DFT results

* Y3AlN2 [P63/mmc]: r²SCAN reflectance (450 nm) 30 %, reflectance (550 nm) 37 %, reflectance (633 nm) 51 %, reflectance (650 nm) 52 %
* MnRh4Ir [Cmmm]: r²SCAN resistivity times mean free path along worst axis 10.1 ×10⁻¹⁶ Ω m², spin polarisation of current 16 %
* olivine-type lithium iron arsenate: r2SCAN+U mean electron mass 0.48 electron masses
* Tl2CeSb2Se6 [C2/m]: r2SCAN+rVV10 energy above hull 49 meV/atom, cohesive energy 3.56 eV/atom, density 6.22 g/cm³, formation energy with spin-orbit coupling -0.728 eV/atom
* K3TmSc2O6 [C2/m]: r2SCAN shifted to the HSE06 gap (remark: 4f levels left out) onset of direct absorption at 1 per μm 5.86 eV, theoretical onset above band gap 0.41 eV, onset of direct absorption at 10 per μm 6.00 eV, direct absorption at 589 nm 0.00 per μm, efficiency of an ideal solar cell 0.5 μm thick by direct absorption 0.0 %
* Gd3RhAu2In3 [P-62m]: r²SCAN field gradient Vzz (In) -2.55 ×10²¹ V/m², field gradient's asymmetry (In) 0.51, quadrupole coupling size (In) 47.6 MHz, highest NQR line (In) 7.77 MHz
* Nb2InB [R-3m]: r²SCAN energy of formation -0.4 eV per atom
* Zr4CS5 [C2/m]: r²SCAN absorption of a small sphere in water (400 to 700 nm) 15 μm²/μm³, absorption of a small sphere in water (700 to 1350 nm) 5.3 μm²/μm³
* CoNi4Rh4 [I4/mmm]: r²SCAN site moments (Co) 2.23 μB, site moments (Ni) 0.92 μB, site moments (Rh) 0.85 μB
* C12H12CoN8O2 [P21/c]: r2SCAN+rVV10 electron density of states mass 9.0 m_e, effective density of conduction states at 300 K 6.7e+20 per cm³, distance to the next conduction band of its spin 0.85 eV, hole mass 3.9 m_e, hole density of states mass 5.3 m_e, effective density of valence states at 300 K 3e+20 per cm³
* FeTiF6 [P-1]: r2SCAN+U shifted to the HSE06 gap refractive index at 589 nm (at 43° from b) 1.63, refractive index at 589 nm (at 45° from a) 1.84, refractive index at 589 nm (at 46° from c) 1.92
* Sc4GeC2Bi [P-6m2]: r²SCAN mean Bader basin volume (Sc) 10.7 Å³, mean Bader basin volume (Ge) 28.8 Å³, mean Bader basin volume (C) 18.4 Å³, mean Bader basin volume (Bi) 33.5 Å³
* LiPuI3 [P21/m]: r2SCAN+rVV10 net moment 1.2 μB per atom
* Sr3Pu2HfAs6 [C2/m]: r2SCAN+rVV10 field gradient Vzz (Hf) -0.83 ×10²¹ V/m², field gradient's asymmetry (Hf) 0.46, quadrupole coupling size (Hf) 67.8 MHz, highest NQR line (Hf) 14.2 MHz
* Cu2SiSe2S [Cmc21]: r²SCAN mean Bader basin volume (Cu) 14.4 Å³, mean Bader basin volume (Si) 8.2 Å³, mean Bader basin volume (Se) 27.7 Å³, mean Bader basin volume (S) 24.4 Å³
* Sr2BiMnS5 [Cmc21]: r²SCAN sizes of spin moments (with spin-orbit coupling, Mn) 3.46 μB
* Pd4Pt2Cu3 [C2/m]: r²SCAN interband ε2 (3 eV) 11, interband ε2 (5 eV) 5.4
* HfMnSi [P-62m]: r²SCAN mean interband ε2 from 800 to 2500 nm 33
* TlMgPuCl6 [P-31c]: r2SCAN+rVV10 net moment 0.6 μB per atom
* Ag2InSn [P4/mmm]: r²SCAN states at the Fermi level per eV per atom of its element (Ag 4d) 0.050, states at the Fermi level per eV per atom of its element (In 5s) 0.15, states at the Fermi level per eV per atom of its element (In 5p) 0.33, states at the Fermi level per eV per atom of its element (Sn 5s) 0.090, states at the Fermi level per eV per atom of its element (Sn 5p) 0.41
* SrSb3Te6 [P21/m]: r2SCAN+rVV10 field gradient Vzz (Sr) -2.31 ×10²¹ V/m², field gradient's asymmetry (Sr) 0.25, quadrupole coupling size (Sr) 17.0 MHz, highest NQR line (Sr) 2.82 MHz
* mcbirneyite (copper(II) orthovanadate): r²SCAN hole mass (at 3° from b) 3.2 m_e, hole mass (at 8° from the normal to the bc plane) 10 m_e, hole mass (at 3° from the normal to the ab plane) 34 m_e
* Pb3Ga2I8 [C2/m]: r2SCAN+rVV10 energy above hull 86 meV/atom, cohesive energy 2.62 eV/atom, density 5.31 g/cm³, formation energy with spin-orbit coupling -0.483 eV/atom
* Pr5Mg41 [I4/m]: r²SCAN mean Bader basin volume (Pr) 29.2 Å³, mean Bader basin volume (Mg) 23.1 Å³
* MgNb2Pt9 [P4/mmm]: r²SCAN plasma frequency 2.04 eV, rms Fermi velocity 3.65 ×10⁵ m/s, resistivity times mean free path 54.6 ×10⁻¹⁶ Ω m², lowest plasma frequency 2.01 eV, highest plasma frequency 2.05 eV, resistivity times mean free path along best axis 52.9 ×10⁻¹⁶ Ω m²
* CsCuGeF6 [C2]: r²SCAN energy of formation -2.5 eV per atom
* RbBa2Bi2O7 [I4mm]: r²SCAN theoretical band gap with spin-orbit coupling 0.00 eV
* Mg5Ag [Cm]: r²SCAN (remark: metallic, and in good metals electrons carry most of the heat) bulk over shear modulus 1.73, longitudinal sound speed 5.17 km/s, transverse sound speed 2.96 km/s, mean sound speed 3.29 km/s, Debye temperature 355 K, minimum lattice thermal conductivity 0.81 W/(m K)
* C21H14O2Se [P1]: r2SCAN+rVV10 mean Bader charge (C) 0.05 e, mean Bader charge (H) 0.07 e, mean Bader charge (O) -1.19 e, mean Bader charge (Se) 0.33 e
* PdGeSbO6 [C2/c]: r²SCAN site moments (Pd) 0.63 μB
* K3AsSe4 [Pnma]: r2SCAN+rVV10 electron mass (along b) 0.41 m_e, electron mass (along a) 1.2 m_e, electron mass (along c) 1.6 m_e
* Y2Cu7 [R-3m]: r²SCAN energy of formation -0.2 eV per atom